Calculated properties

We ran harmonic transition-state theory on r2SCAN+rVV10//rev-vdW-DF2 on the reaction Al(CH3)3Br(a) → Al(CH3)3(a) + Br(a) on Al-terminated γ-TiAl(110) (remark: the same calculation in rev-vdW-DF2 missed its lab check on barriers; only an estimate, as no saddle converged; the slab's lower magnetic state isn't used) and found that its base-10 logarithm of the forward reaction rate constant in s⁻¹ at 200 °C is 8.4, its base-10 logarithm of the forward reaction rate constant in s⁻¹ at 300 °C is 9.2, its base-10 logarithm of the forward reaction rate constant in s⁻¹ at 400 °C is 9.8 and its common logarithm of the rate constant of the back reaction in s⁻¹ per site, at 300 °C and unit coverages is 6.1.

We ran harmonic transition-state theory on r2SCAN+rVV10//rev-vdW-DF2 on the reaction Sc(acac)3* + H* → Sc(acac)2* + Hacac* on Al/Sc-terminated Al3Sc(111) (Hacac: acetylacetone (enol), acac: acetylacetonate) (remark: the same calculation in rev-vdW-DF2 missed its lab check on barriers; DFT didn't follow the whole path) and found that its log10 of the forward rate constant in site⁻¹ s⁻¹ at 200 °C and unit coverages is -8.5, its log10 of the forward rate constant in site⁻¹ s⁻¹ at 300 °C and unit coverages is -4.7, its log10 of the forward rate constant in site⁻¹ s⁻¹ at 400 °C and unit coverages is -2.0 and its common logarithm of the rate constant of the back reaction in s⁻¹ per site, at 300 °C and unit coverages is 7.8.

We ran harmonic transition-state theory on optB88-vdW//rev-vdW-DF2 on the reaction of adsorbed Rh(CH2CHCH2) with adsorbed H to give adsorbed Rh and adsorbed CH3CHCH2 on the (211) surface of rhodium (remark: the same calculation in rev-vdW-DF2 missed its lab check on barriers) and found that its log10 of the forward rate constant in site⁻¹ s⁻¹ at 200 °C and unit coverages is 5.8, its log10 of the forward rate constant in site⁻¹ s⁻¹ at 300 °C and unit coverages is 7.1, its log10 of the forward rate constant in site⁻¹ s⁻¹ at 400 °C and unit coverages is 7.9 and its common logarithm of the rate constant of the back reaction in s⁻¹ per site, at 300 °C and unit coverages is 10.3.

We ran harmonic transition-state theory on RPBE//rev-vdW-DF2 on the elementary step cyclo[CH(CH2CH3)CH2CH2CH2CH2CH2]* → cyclo[C(CH2CH3)CH2CH2CH2CH2CH2]* + H* on the Ru(10-15) surface (remark: the reactant is unbound in this method, so this means little) and found that its base-10 logarithm of the forward reaction rate constant in s⁻¹ at 200 °C is 3.8, its base-10 logarithm of the forward reaction rate constant in s⁻¹ at 300 °C is 5.3 and its base-10 logarithm of the forward reaction rate constant in s⁻¹ at 400 °C is 6.4.

We ran harmonic transition-state theory on optB88-vdW//rev-vdW-DF2 on the surface reaction Al(CH3)2(ads) + MoF5(ads) → Al(CH3)2F(ads) + MoF4(ads) on Mo(110) (remark: the same calculation in rev-vdW-DF2 missed its lab check on barriers; only an estimate, as no saddle converged) and found that its log10 of the forward rate constant in site⁻¹ s⁻¹ at 200 °C and unit coverages is 12.9, its log10 of the forward rate constant in site⁻¹ s⁻¹ at 300 °C and unit coverages is 12.8 and its log10 of the forward rate constant in site⁻¹ s⁻¹ at 400 °C and unit coverages is 12.7.

We ran harmonic transition-state theory on RPBE//rev-vdW-DF2 on on Cu(111), the step BH2OC(CH3)(CHC(CH3)(O))(a) → acac(a) + BH2(a) (acac: acetylacetonate) (remark: the reactant is unbound in this method, so this means little) and found that its base-10 logarithm of the forward reaction rate constant in s⁻¹ at 200 °C is 2.6, its base-10 logarithm of the forward reaction rate constant in s⁻¹ at 300 °C is 4.4 and its base-10 logarithm of the forward reaction rate constant in s⁻¹ at 400 °C is 5.7.

When the reaction CH3NC(CH3)NC* → CH2NC(CH3)NC* + H* on Ni(111) is calculated with harmonic transition-state theory on r2SCAN+rVV10//rev-vdW-DF2 (remark: the same calculation in rev-vdW-DF2 missed its lab check on barriers), the base-10 logarithm of the forward reaction rate constant in s⁻¹ at 200 °C is 5.2, the base-10 logarithm of the forward reaction rate constant in s⁻¹ at 300 °C is 6.5, the base-10 logarithm of the forward reaction rate constant in s⁻¹ at 400 °C is 7.4 and the common logarithm of the rate constant of the back reaction in s⁻¹ per site, at 300 °C and unit coverages is 7.3.

When surface decomposition of C2H5* to CH3CH* + H* on the Si termination of NiSi2(111) is calculated with harmonic transition-state theory on RPBE//rev-vdW-DF2, the base-10 logarithm of the forward reaction rate constant in s⁻¹ at 200 °C is -6.8, the base-10 logarithm of the forward reaction rate constant in s⁻¹ at 300 °C is -3.4, the base-10 logarithm of the forward reaction rate constant in s⁻¹ at 400 °C is -1.1 and the common logarithm of the rate constant of the back reaction in s⁻¹ per site, at 300 °C and unit coverages is 6.3.

When the reaction chain-C6* → CCCCC* + C* on Si-terminated PtSi(011) (axes b < a < c) (chain-C6: a chain of bare carbon atoms) is calculated with harmonic transition-state theory on r2SCAN+rVV10//rev-vdW-DF2 (remark: the same calculation in rev-vdW-DF2 missed its lab check on barriers), the base-10 logarithm of the forward reaction rate constant in s⁻¹ at 200 °C is -15.2, the base-10 logarithm of the forward reaction rate constant in s⁻¹ at 300 °C is -10.4, the base-10 logarithm of the forward reaction rate constant in s⁻¹ at 400 °C is -7.1 and the common logarithm of the rate constant of the back reaction in s⁻¹ per site, at 300 °C and unit coverages is 3.2.

We ran harmonic transition-state theory on optB88-vdW//rev-vdW-DF2 on dissociation of adsorbed C2H5 into C2H4* and H* on Si-terminated C54 TiSi2(111) (remark: the same calculation in rev-vdW-DF2 missed its lab check on barriers) and found that its base-10 logarithm of the forward reaction rate constant in s⁻¹ at 200 °C is -1.2, its base-10 logarithm of the forward reaction rate constant in s⁻¹ at 300 °C is 1.2, its base-10 logarithm of the forward reaction rate constant in s⁻¹ at 400 °C is 2.8 and its common logarithm of the rate constant of the back reaction in s⁻¹ per site, at 300 °C and unit coverages is 4.7.

We ran harmonic transition-state theory on optB88-vdW//rev-vdW-DF2 on the reaction Al(Me-amd)(CH3)* → Al(CH3)* + Me-amd* on Al-terminated RuAl(100) (Me-amd: N,N'-dimethylacetamidinate) (remark: the same calculation in rev-vdW-DF2 missed its lab check on barriers) and found that its base-10 logarithm of the forward reaction rate constant in s⁻¹ at 200 °C is 6.2, its base-10 logarithm of the forward reaction rate constant in s⁻¹ at 300 °C is 7.6, its base-10 logarithm of the forward reaction rate constant in s⁻¹ at 400 °C is 8.6 and its common logarithm of the rate constant of the back reaction in s⁻¹ per site, at 300 °C and unit coverages is 11.3.

We ran harmonic transition-state theory on r2SCAN+rVV10//rev-vdW-DF2 on the reaction HCl* → Cl* + H* on Si-terminated tetragonal MoSi2(112) precovered with 14.5 O per nm² (1.24 nm² cell) (remark: the same calculation in rev-vdW-DF2 missed its lab check on clean surfaces' barriers; the surface itself rearranges; the layer has a lower arrangement that the search missed; the layer rearranges into a higher form than its reference, and a lower one may exist; may include a further rebuilding of the surface) and found that its base-10 logarithm of the forward reaction rate constant in s⁻¹ at 200 °C is 4.7, its base-10 logarithm of the forward reaction rate constant in s⁻¹ at 300 °C is 5.8 and its base-10 logarithm of the forward reaction rate constant in s⁻¹ at 400 °C is 6.6.